Computed values

PBEsol with a finer k-mesh on r²SCAN+rVV10 geometries gives a short-circuited metal-ferroelectric-metal capacitor with (001)-oriented Pca21 ZrO₂ and RuAl(110) electrodes (8 cation planes thick, CsCl-type RuAl strained to fit the film, abrupt single-domain model, polarization counted from cubic fluorite, polarized from bottom to top, with one O moved from the film's outermost layer into the electrode at the top interface, one per 80 Å², neutral cell) (remark: the same calculation in r2SCAN+rVV10 missed its lab check; includes a change in the film far from the defect; includes a slide or shear of the stack) an O transfer energy from the film into the electrode of 1.85 eV.
PBEsol with a finer k-mesh on r²SCAN+rVV10 geometries gives a shorted capacitor of polar (Pca21) HfO2 (001) between Pt(110) electrodes (8 cation planes thick, fcc Pt strained to fit the film, abrupt single-domain model, polarization counted from cubic fluorite, polarized from bottom to top, with one O moved from the film's outermost layer into the electrode at the bottom interface, one per 79 Å², neutral cell) (remark: the same calculation in r2SCAN+rVV10 missed its lab check; the electrode is strained by up to 6.2%; an electrode reconstructed; the defect may be spread over several sites; includes a change in the film far from the defect) an O transfer energy from the film into the electrode of 3.08 eV.